compound; symmetry; method; remark; result
RbBaBi₆; No. 225; r2SCAN+rVV10; -; "theoretical density 9.28 g/cm^3; decomposition energy ΔEd (compound minus competing phases) 119 meV atom⁻¹; cohesive energy per atom 2.62 eV/atom; electronic density of states at the Fermi level N(EF) 0.56 per eV per atom"
Ti₂RuO; No. 194; r2SCAN; -; formation energy from the elements -1.5 eV/atom
YMo₂N₅; No. 30; r2SCAN; -; theoretical energy band gap 1.6 eV
SrCu₂F₆; No. 62; r2SCAN; -; formation energy from the elements -2.6 eV/atom
Sr₃RuO₅; No. 127; HSE06; the magnetic order is undecided; "maximum magnetic moment on an individual atom 1.04 Bohr magnetons; magnetization 0.00 T"
Sr₃ZrSe₅; No. 14; r2SCAN; -; volume 29 Å3/atom
Hf₃TaFe₈; No. 156; r2SCAN; -; "shear modulus 96 GPa; E 240 GPa"
Ti₃CdC₂; No. 166; r2SCAN; -; "shear strain at maximum shear stress 6 %; ideal shear strength on the (001) plane along the a axis 2.4 GPa"